DFT results

[HSE06 on r²SCAN geometries] a-InGaZnO4 obtained at a quenching rate of 270 K ps⁻¹, O atom (neighbours Ga at 1.92 Å (which has 4 O), In at 2.19 Å (3 O), In at 2.34 Å (5 O), In at 2.40 Å (6 O); 2.75 Å from the defect) at an O vacancy holding one H (charge 0; as H on metal; the missing O was bonded to 2 In and 2 Zn; nearest metals Zn at 1.9 Å, In at 2.0 Å, In at 2.5 Å, Zn at 2.8 Å and In at 3.5 Å) (remark: not checked against measurements; a learned potential made the glass; this form is never the stable one in HSE06): one-third of the trace of the ¹⁷O hyperfine tensor = -30.9 MHz, smallest-magnitude ¹⁷O A-tensor principal component = -20.2 MHz, ¹⁷O HFC tensor principal value of intermediate magnitude = -20.4 MHz, ¹⁷O hyperfine principal value (largest in magnitude) = -52.1 MHz